Computed values

compound & symmetry & case & method & remark & result \\
\hline
Zr6Ga2Al & P-62m, hexagonal & - & PET-OMAD-S (machine-learned potential) & - & elastic tensor component C44 47.35 GPa; ν (Hill average) 0.349; longitudinal sound velocity v_l (polycrystalline) 4.673 km/s; isotropic aggregate V_S 2.251 km/s; Debye characteristic temperature from elastic data 276.1 K \\
NaRuBi2O6 & R3, rhombohedral & neutral Ru antisite on the Bi site (site 1 of 2), supercell size: 30 atoms & SCAN & - & D(E) averaged from about 0.4 eV below to about 0.4 eV above E_F 0.513 states/eV per atom \\
Pb2CdSSe2(110) surface & I4mm, tetragonal & thickness t = 11.9 Å & HSE06 & - & average nearest-neighbor distance 2.727 Å; slab thickness between the outermost nuclei 9.075 Å; minimum distance between any two atoms 2.557 Å \\
Nb2Mn2FeAl & Cmcm, orthorhombic & - & PBEsol+DMFT & - & calculated band-gap energy 0.00 eV \\
Fe5Pt5Pd2(100) surface & C2/m, monoclinic & thickness t = 12.1 Å & PBEsol & - & D(E) averaged from about 0.2 eV below to about 0.2 eV above E_F 0.931 states/eV per atom; spin polarization ratio near the Fermi energy -43.24 %; maximum local spin moment 3.127 μB \\
SnGeSi10 & P3m1, trigonal & neutral Ge antisite on the Si site (site 5 of 10), 48-atom simulation cell, with respect to the elemental phases & PBEsol & - & defect formation energy 0.00 eV \\
CeNiB4 & I4/mmm, tetragonal & neutral Ni antisite on the B site (3-fold site), supercell size: 24 atoms & HSE06 & - & D(E) averaged from about 0.4 eV below to about 0.4 eV above E_F 0.418 states/eV per atom \\
ordered Sn0.3Ge0.4Si0.3 & Imm2, orthorhombic & - & PBEsol & - & D(E) averaged from about 0.4 eV below to about 0.4 eV above E_F 0.061 states/eV per atom \\
Zn4Ge4Te3Se & P3m1, trigonal & - & PBEsol & doubtful: the cell and its end members may not have kept one structure & mixing energy relative to ZnGeTe and ZnGeSe in the P3m1 structure 7.825 meV atom⁻¹ \\
Cs2TlRuF6(110) surface & Fm-3m, cubic & thickness t = 6.5 Å & PBEsol & - & ionization potential 3.43 eV \\
Rb2HgGeSe4(001) surface & I-42m, tetragonal & thickness t = 17.3 Å & PET-OMat-S (machine-learned potential) & - & E_surf 0.42 J/m² \\
CaAgAsO4 & I-4, tetragonal & - & MACE-MPA-0 (machine-learned potential) & without LO-TO splitting & highest phonon wavenumber at q = 0 (without LO–TO splitting) 773 1/cm \\
Be4FeRu3Si4 & Imm2, orthorhombic & - & HSE06 & - & calculated band-gap energy 0.82 eV \\
Ge11Si & Pm, monoclinic & neutral Ge vacancy (site 3 of 11), supercell size: 48 atoms & r2SCAN & - & average outward relaxation of the first-neighbor shell around the defect -0.266 Å; largest displacement magnitude among host-lattice atoms 0.317 Å \\
RhPtNiAl3 & P4mm, tetragonal & neutral Ni vacancy, 24-atom simulation cell, with respect to the elemental phases & PBEsol & doubtful & defect formation energy 1.17 eV \\
Ni & - & substitutional vanadium impurity, 1/27 substitution & r2SCAN & doubtful & D(E) averaged from about 0.4 eV below to about 0.4 eV above E_F 1.130 states/eV per atom; total magnetization of the cell 16.63 μB \\